bare Ru(0001), tetrakis(dimethylamido)hafnium adsorbed on a full inhibitor layer of butylamine (bound by BuNH2 → C4H10N* + ½ H2; 2.5 per nm²), less one molecule per cell,, 1.57 nm² cell, gas at 10 Pa
functional: transition-state theory on optB88-vdW//r2SCAN+rVV10
remark: not checked against measurements; with estimated vibrations
log₁₀ of the equilibrium fractional surface coverage of the undissociated molecule at 250 °C, reactions excluded: -3.8

clean (111) facet of Cu, reaction Ru(chd)(CO)3 → RuC8H7O2* + H* + CO* (in which further bonds part too; Ru(chd)(CO)3 = tricarbonyl(1,3-cyclohexadiene)ruthenium), lateral cell area 0.88 nm², under 10 Pa of gas
functional: transition-state theory on optB88-vdW//r2SCAN+rVV10
remark: r2SCAN+rVV10 missed its lab check on sticking probabilities; a lower, reacted state exists; with estimated vibrations
Arrhenius activation energy at 250 °C, relative to the adsorbed state: 1.27 eV
log10[k(250 °C)/s⁻¹] for the adsorbed precursor state reacting: 2.2
log10 of the reactive uptake coefficient at 250 °C: -10.3

wurtzite AlN, vacancy–oxygen complex (V(Al)–O(N)), charge +1, spin 3/2, about Cs symmetry, nucleus: Al with 4 N at 1.87 to 1.89 Å, 1.89 Å from the atom with the most spin, mean of 2 alike
functional: r2SCAN on HSE06 geometries
remark: a state with opposed spins is lower; the ground state is unsure
quadrupole coupling constant CQ(²⁷Al): 3.97 MHz
Voronoi atomic spin population ρ: -0.002 electrons

gas-phase reaction SiCl3(NiPr2) → SiCl3 + NiPr2
functional: ωB97M-V//PBE0-D3(BJ) in PySCF
remark: not checked against measurements
bond dissociation enthalpy at 298 K: 407.2 kJ mol⁻¹

gas-phase reaction In(C5Me5) → In + C5Me5
functional: ωB97M(2)//PBE0-D3(BJ)
remark: not checked against measurements; spin-orbit coupling is treated only roughly
bond dissociation enthalpy at 298 K: 289.8 kJ mol⁻¹

La2O3 (0001) facet (hexagonal phase, hydroxylated with OH, rearranged) with Br in place of OH at an areal density of 0.8 nm⁻², reaction OH(surface) + 1/2 Br2(g) → Br(surface) + 1/2 O2(g) + 1/2 H2(g), 1.20 nm² surface cell
functional: rev-vdW-DF2//r2SCAN+rVV10
remark: not checked against measurements
average ΔE of reaction over the coverage range from zero to the present coverage: 0.50 eV

acetic acid adsorbed on GaN(0001), with OH on three in four of the top Ga atoms and H2O on the rest, molecularly adsorbed at 0.95 per nm²
functional: r2SCAN+rVV10
remark: not checked against measurements; the slab has an unscreened polarization field; the surface is metastable, as it has a lower form
binding energy to the surface (negative if bound): -0.86 eV

zinc-blende GaP (F-43m), antimony replacing phosphorus (Sb(P)), uncharged
functional: DFT-PBEsol
d_Sb–Ga (4 nearest Ga): 2.55 Å
longitudinal force constant ΦL(Sb–Ga) for the 4 Ga atoms nearest to Sb: 7.3 eV/Å²

the reaction SiHBr3* → SiBr3* + H* on Si-terminated NbSi2(10-12)
functional: RPBE//rev-vdW-DF2
remark: no saddle was found on the path; the reactant is unbound in this method, so this means little
proposed-path barrier height above the adsorbed initial state: 0.01 eV

rutile-type TiO2 with 1 Hf substituted for Ti per 8 formula units, (101) layer lattice-matched to SnO2 by in-plane strain, P1 symmetry
functional: DFT-PBEsol
remark: not checked against measurements; for one orientation of the dopants
wavenumber of the lowest-lying optic mode at the Brillouin-zone centre (24-atom cell, no LO–TO splitting): 67 cm⁻¹
highest optic-mode wavenumber at the Brillouin-zone centre (cell of 24 atoms, LO–TO splitting omitted): 769 cm⁻¹

the gas-phase dissociative ionization e⁻ + SiI(NMe2) → Si(NMe2) + I⁺ + 2 e⁻
functional: r2SCAN-D4//ωB97X-D3(BJ)
remark: not checked against measurements
0 K thermochemical threshold energy: 13.38 eV

decomposition of surface-bound CH2N to surface-bound CH2 and nitrogen adatom on Ir(111)
functional: r2SCAN+rVV10//rev-vdW-DF2
remark: not checked against measurements
ΔrE for separately adsorbed species: 0.11 eV

reaction Sc(CH3CH(CH2)CH3)Cl2* → Sc(CH3C(CH2)CH3)Cl2* + H* on Al/Sc-terminated Al3Sc(111)
functional: RPBE//rev-vdW-DF2
remark: the barrier may be too low, as DFT didn't follow the whole path
Ea from the adsorbed reactant: 0.66 eV

hydroxylated (010) surface of β-Ga2O3 with terminal and bridging OH densities of 5.8 and 5.8 nm⁻², respectively, reaction O-H* + Sn(tBu)(NMe2)3 → O-Sn(tBu)(NMe2)2* + HNMe2 (first ligand exchange), 1.37 nm² surface cell
functional: r2SCAN+rVV10
remark: other bonds change too
Sn-O internuclear distance across the new bond in the optimized product structure: 1.97 Å

AlMe2(OiPr) adsorbed on α-quartz SiO2(0001) with 9.7 geminal silanols per nm², molecularly adsorbed at 0.70 per nm²
functional: r2SCAN+rVV10
shortest Al-O bond length between adsorbate and surface: 1.95 Å
min. d(H···O), H-bond with surface O-H as the donor: 1.45 Å
maximum adsorption-induced Al–O bond length change: 0.079 Å
maximum adsorption-induced C–O bond length change: 0.015 Å
maximum adsorption-induced Al–C bond length change: 0.014 Å

single Cu adatom on the Co(0001) surface alloy with 25 at.% In in the outermost layer
functional: transition-state theory on RPBE
remark: not checked against measurements; the added element's arrangement is assumed
rate constant k_hop(25 °C) per path, easiest direction: 19000 s⁻¹
rate constant k_hop(100 °C) per path, easiest direction: 800000 s⁻¹
rate constant k_hop(250 °C) per path, easiest direction: 5.7e+07 s⁻¹
rate constant k_hop(400 °C) per path, easiest direction: 6e+08 s⁻¹